First-principles data

Ga1 Si2 Ta5 [I4/mcm]
functional: r²SCAN
minimum Si–Si interatomic distance: 2.41 Å
Ta–Si nearest-neighbor distance: 2.58 Å
Ta–Ga nearest-neighbor distance: 2.74 Å